According to ωB97M-V//ωB97X-D3(BJ), the reactant complex of the gas-phase protolysis Cu(iPr-amd) + H2O2 → Cu(OOH) + HiPr-amd (singlet; HiPr-amd: N,N'-diisopropylacetamidine, iPr-amd: N,N'-diisopropylacetamidinate) (remark: not checked against measurements) has a relative enthalpy at 298 K (vs. separated reactants) of -97.4 kJ/mol.
According to ωB97M-V//ωB97X-D3(BJ), an intermediate of the gas-phase ligand exchange BBr3 + Al(N(CH3)2)3 → BBr2N(CH3)2 + Al(N(CH3)2)2Br (singlet, with both the old and the new bonds) (remark: not checked against measurements) has a relative enthalpy at 298 K (vs. separated reactants) of -183.7 kJ/mol.
According to r2SCAN-D4//ωB97X-D3(BJ), the entrance-channel complex of the gas-phase Ti(CH3)Cl3 + CH3 → Ti(CH2)Cl3 + CH4 abstraction (doublet) (remark: not checked against measurements) has a relative enthalpy at 298 K (vs. separated reactants) of -2.4 kJ/mol.
According to ωB97M-V//ωB97X-D3(BJ), the reactant complex of the gas-phase protolysis WOCl4 + HN(CH3)2 → WO(N(CH3)2)Cl3 + HCl (singlet) (remark: not checked against measurements) has a relative enthalpy at 298 K (vs. separated reactants) of -107.4 kJ/mol.